DFT results

compound, symmetry, system, theory, remark, result
Si–N bond scission by aqueous HF/H3PO4 in the SiN_x model cluster Si(NH2)3-NHSiH3, -, "3 further explicit waters, etchant at 1 mol/L, its parts already together, associative path", LC-ωPBE-D3(BJ)/SMD//B3LYP-D4, "this method missed its lab check; in ωB97M-V/SMD it lies below a neighboring minimum, so is no barrier from that side", G(TS2) − G(separated reactants) for H transfer at 25 °C -81.9 kJ mol⁻¹; ΔG(isolated reactants → H-transfer TS4) at 25 °C -110.1 kJ mol⁻¹
bare (110)-oriented molybdenum surface, -, "Pt atom (bonded to 3 C, and to 3 Mo of the surface) of intact adsorbed Pt(MeCp)Me3, coverage 0.89 per nm²", RPBE ΔSCF on r2SCAN+rVV10 geometries, "not checked against measurements; partly dissociated, with a bond stretched by over 18%; less sure for a transition metal in a compound", "core-level Pt 4f7/2 binding-energy shift (relative to Pt bonded to 8 C in gaseous Pt(MeCp)Me3, after adding the adsorbate-free surface's work function) -1.93 eV"
gas-phase dissociative ionization e⁻ + GaCl(OMe) → GaCl + OCH3⁺ (rearranged) + 2 e⁻, -, -, CCSD(T)//ωB97X-D3(BJ), not checked against measurements, 0 K thermochemical threshold energy 8.65 eV
Ir, #225, "pair of substitutional titanium atoms on the Ir sublattice, 108-site supercell, 4.73 Å apart, on lattice sites 4.72 Å apart, sharing 2 host neighbours", RPBE on rescaled r2SCAN geometries, "the same calculation in r2SCAN missed its lab check on indium's pairs in Cu and Ag; the interaction reaches far, so further shells and periodic images may matter", pair binding energy (positive when binding is favorable) -0.098 eV
SiMe3(OMe) adsorbed on amorphous HfO2 with 6.7 OH per nm², -, "coverage 0.84 per nm², intact", RPA+rSE@PBEsol//r2SCAN+rVV10, "not checked against measurements; one small patch, and a learned potential made the glass", E_ads (negative for stable adsorption) -1.28 eV
InGaZnO4 in the amorphous phase, -, "Ga atom (bonded to 5 O; to 4 O without the defect; 2.64 Å from the defect) at interstitial H (charge -1; as a hydroxyl; nearest metals In at 2.4 Å, Zn at 2.5 Å, Ga at 2.6 Å, Zn at 2.9 Å and In at 3.0 Å)", DFT-r2SCAN, "such values missed their lab check; a learned potential made the glass; the structure isn't a minimum in HSE06; it may ionize in a larger cell; metals trap two of the electrons, and in HSE06 such forms are almost never as stable as charge +1", C_Q (e²qQ/h) of ⁷¹Ga -16.3 MHz; η (EFG) 0.84
beta-Ga2O3, -, "interstitial Ga, charge +2, spin 1/2, about Cs symmetry, nucleus: O with 3 Ga at 1.84 to 1.94 Å, 4.53 Å from the atom with the most spin, mean of 2 alike", DD-PBE0 on HSE06 geometries, this charge is never the stable one, ¹⁷O A_iso -3.83 MHz; b(¹⁷O) in A∥ = a + 2b -0.29 MHz; e²qQ/h for ¹⁷O 5.31 MHz; local spin population from Voronoi analysis 0.002 electrons
dissociation of adsorbed NH into adsorbed H and adsorbed N on Si-terminated RhSi(011) with the MnP structure (b < a < c setting), -, -, r2SCAN+rVV10//rev-vdW-DF2, the same calculation in rev-vdW-DF2 missed its lab check, "forward barrier E_a,fwd, referenced to the adsorbed reactant 1.73 eV"
CHF2⁺ + CF3CHF + 2e⁻ fragmentation channel of gas-phase CF3CHFCHF2 under electron impact, -, "parent molecule: 1,1,1,2,3,3-hexafluoropropane", CCSD(T)//ωB97X-D3(BJ), -, 0 K thermochemical threshold energy 12.62 eV
non-crystalline Si3N4 functionalized with NH2 at 4.3 groups/nm² and NH at 4.3 groups/nm², -, "Al atom (bonded to O and 2 C, and to N of the surface) of intact adsorbed AlMe2(OiPr), coverage 0.86 per nm²", HSE06 ΔSCF on r2SCAN+rVV10 geometries, "not checked against measurements; one small patch, and a learned potential made the glass; the surface is metastable, as it has a lower form", ΔBE(Al 2p3/2) vs. Al bonded to O and 2 C in AlMe2(OiPr) gas -2.66 eV
gas-phase DEA reaction AlH2(NCO) + e⁻ → AlH(NCO) + H⁻, -, -, r2SCAN-D4//ωB97X-D3(BJ), not checked against measurements, 0 K thermochemical threshold energy 2.73 eV
"hydroxylated α-cristobalite SiO2(101) (single silanols, 4.9 OH/nm²)", -, "C atom (in C3H8Si; bonded to 3 H and Si; one of 2 alike) of the adsorbed product of the step O-SiMe3* + H → O-SiMe2(CH2)* + H2 (earlier: SiMe3(NMe2) binds at O-H and loses NMe2 as HNMe2), coverage 0.61 per nm²", PBEsol ΔSCF on r2SCAN+rVV10 geometries, not checked against measurements; the product may have lower forms, C 1s core-level shift (CLS) from the C site with 3 H and one Si as nearest neighbors in an isolated DMATMS molecule -0.01 eV
"Si(100)-(2×1), with one F on each dimer atom", -, "etch step F2(g) → F (on a further Si) + F (on a further Si and a further Si), with the surface's Si-Si parted (the first reaction of F2 near the Si-Si dimer bond of (*Ge)2(*SiF)SiF; Ge in place of two of the site's Si neighbours), 1.18 nm² cell", r2SCAN+rVV10, -, ΔZPE_ads (before reaction) 0.01 eV; ZPE correction to the reaction energy (separated reactants → product) 0.05 eV
rutile polymorph of TiO2, -, "(100) film at +0.5% biaxial strain, space group C2, the ideal rutile cell's axes, single domain at 0 K and fixed strain", DFT-PBEsol, the same calculation in r2SCAN+rVV10 missed its lab check; its symmetry isn't settled; undoped rutile TiO2 comes out much too soft, Tr(ε_static)/3 590; out-of-plane static dielectric constant 252; ε_s along a 252; b-axis static dielectric constant 300; c-axis static κ 1210
"benzotriazole adsorbed on bare NiSi(010), in the setting Pnma, whose b is the shortest axis", -, "coverage 0.89 per nm², intact", vdW-DF2, "not checked against measurements; the thin slab distorts; the surface is metastable, as it has a lower form", E_ads (negative for stable adsorption) -0.85 eV
HfSiO4, #141, "Si-on-Hf antisite, charge +1, spin 1/2, about C1 symmetry, nucleus: O with 1 Si at 1.63 Å and 2 Hf at 2.13 to 2.23 Å, 2.67 Å from the atom with the most spin", PBEsol on HSE06 geometries, "a lower, rearranged state exists", ¹⁷O A_iso -3.52 MHz; b(¹⁷O) in A∥ = a + 2b -8.61 MHz; e²qQ/h for ¹⁷O -2.33 MHz; local spin population from Voronoi analysis 0.053 electrons
OSG (SiCOH) with one methyl group per three Si atoms (modeled as Si30C10O55H30), -, "one Ne atom, at one cell's bottleneck, in a ring of 13 Si and 13 O atoms, centred 1.55 Å from the nearest atom of the undisturbed glass, closest contact Ne to H 2.25 Å", r2SCAN+rVV10, the glass is a bond-switching model, "hop length 5.1 Å; maximum displacement of any glass atom between the initial and final states of the hop 0.2 Å; saddle-point energy of that single hop relative to its higher-energy endpoint (lower-precision settings) 0.22 eV; hopping barrier for that one jump from its deeper minimum, using coarser settings 0.29 eV"
"dissociative electron ionisation of an isolated RuOBr4 molecule giving neutral RuOBr3, Br⁺ and 2 outgoing electrons", -, -, ωB97M-V//ωB97X-D3(BJ), not checked against measurements, 0 K thermochemical threshold energy 12.62 eV
an isolated pair of neutral Mn and Pb atoms, -, "lowest electronic state found, classical scattering by the repulsive part of the potential, by centre-of-mass energy", scalar-relativistic LDA, not checked against measurements, transport cross section at 100 eV 4.80 Å²; transport cross section at 300 eV 3.00 Å²; transport cross section at 1000 eV 1.65 Å²; transport cross section at 3000 eV 0.904 Å²
Ir(acac)(CO) + CH4 → IrH(acac)(CH3)(CO) (gas-phase oxidative addition), -, acac: acetylacetonate, transition-state theory with Eckart tunneling on PBE0-D3(BJ)//ωB97X-D3(BJ), "the same calculation in ωB97M-V missed its lab check on rates; in ωB97M-V at 300 °C it's limited by collisions, so only an upper bound; overstated, as the saddle lies below the reactants; may be far slower at low pressure", "log10 rate constant (cm3 molecule-1 s-1, 100 °C, high-P limit) -9.2; log10 rate constant (cm3 molecule-1 s-1, 200 °C, high-P limit) -9.2; log10 rate constant (cm3 molecule-1 s-1, 300 °C, high-P limit) -9.2; log10 rate constant (cm3 molecule-1 s-1, 400 °C, high-P limit) -9.1"
gas-phase reaction AlCl(OH)2 → AlCl(OH) + OH, -, -, a collision-limit estimate on PBE0-D3(BJ), not checked against measurements, upper limit of log10 k∞ (k∞ in s⁻¹) at 200 °C -38.1; upper limit of log10 k∞ (k∞ in s⁻¹) at 300 °C -28.3; upper limit of log10 k∞ (k∞ in s⁻¹) at 400 °C -21.5
reaction Ti(N(CH3)2)3(NH2)(Cp)* → Ti(N(CH3)2)3Cp(NH)* + H* on N/Ti-terminated TiN(100), -, -, rev-vdW-DF2, -, "stretched N-H bond length in the TS geometry (bond breaking) 1.45 Å; ν‡ (magnitude of the imaginary frequency, fixed slab) 1211 cm-1; net Bader charge of the adsorbate at the transition state -0.81 e; ZPE correction to E_a,fwd -0.16 eV"
cubic BAs, #216, "Ta interstitial defect, charge +1, no free-carrier scattering, 1e20 defects/cm³", HSE06 (partly with r2SCAN force constants) + T-matrix and Boltzmann transport, "the same calculation in r2SCAN missed its lab check on dopants that give free carriers; from a small supercell, whose images affect the defect strongly", reduction in lattice thermal conductivity at room temperature 96 %; 1/κ_defective − 1/κ_pristine at room temperature 15 m K/kW
a-InZnO (In:Zn = 2:1), -, "In atom (neighbours O at 2.06, 2.15, 2.17, 2.37 and 2.44 Å; H at 1.81 Å; nearest metal Zn at 3.13 Å; 1.81 Å from the defect) at an O vacancy holding two H (charge 0; as two H on metals; the missing O was bonded to 4 In; nearest metals In at 2.1 Å, In at 2.2 Å, In at 2.7 Å, In at 3.0 Å and In at 3.5 Å)", HSE06 ΔSCF on r2SCAN geometries, not checked against measurements; a learned potential made the glass; the structure isn't a minimum in HSE06, core-electron binding energy shift ΔCEBE of In 3d from the In mean in the defect-free film -0.45 eV
gaseous PH2(nPr), -, -, PBE0-D3(BJ), -, total dipole moment 1.40 D; ε_HOMO -7.09 eV; calculated HOMO–LUMO gap 6.84 eV; E_ZPE 293.5 kJ mol⁻¹; S°(298 K) 320 J/(mol K); harmonic wavenumber of the strongest infrared band 2386 cm-1
Ru(cyclo[CCHCHCHCH]) adsorbed on Ru/Si-terminated CsCl-type RuSi(110), -, -, optB88-vdW//rev-vdW-DF2, the same calculation in rev-vdW-DF2 missed its lab check, "E_f [reference phases: Ru(s), CH4(g), H2(g)] 6.29 eV"
gaseous SiCl3(OSiMe3), -, name: trichloro(trimethylsiloxy)silane, ωB97M-V without VV10//ωB97X-D3(BJ), -, total dipole moment 2.42 D
gas-phase ligand exchange NbH3Cp2 + SiH3N(CH3)2 → NbH2(N(CH3)2)Cp2 + SiH4, -, -, ωB97X-D3(BJ), -, "length of the reacting Nb–H bond in the first reactant 1.74 Å; Nb-H Mayer BO (reacting bond, reactant 1) 0.85; Hirshfeld charge of Nb in the first reactant 0.41 e; internuclear distance of the reacting Si–N bond in the second reactant 1.72 Å; Mayer bond order (MBO) of the reactive Si–N bond in the second reactant 1.11; q(Si) (Hirshfeld, second reactant) 0.34 e"
LiTi3S6, #164, r2SCAN structure, LAK, "without dispersion, so weakly bound layers or chains may lie too far apart", "ρλ along the a axis at constant λ 20.8 ×10⁻¹⁶ Ω m²; product of bulk resistivity and electron mean free path for current along c, with constant mean free path 1120 ×10⁻¹⁶ Ω m²; resistivity × mean free path (constant MFP, based on direction-averaged conductivity) 30.9 ×10⁻¹⁶ Ω m²"
"Cu (111), bare", -, "tricarbonyl(trimethylenemethane)ruthenium adsorbed on a full inhibitor layer of trichloro(propyl)silane (bound by Si(nPr)Cl3 → SiC3H7Cl2* + Cl*; 2.0 per nm²), 1.48 nm² cell", transition-state theory on r2SCAN+rVV10, not checked against measurements; with estimated vibrations, log10 of the first-order rate constant for molecular desorption in s⁻¹ at 150 °C 12.2
4-atom copper cluster supported on monolayer PtSe2 in the 1T phase, -, unreacted with the surface, r2SCAN+rVV10, this method missed its lab check, energy of the heaped or upright form less the flat-lying form 0.15 eV
bixbyite In2O3, #206, "N on the O site neighboring N on the O site, in its lowest form at each charge", DFT-HSE06, not checked against measurements, "V_rel (q = +3, E_F = VBM) 14.4 Å³; relaxation volume (charge state +3, electron reservoir at the CBM) 32.2 Å³"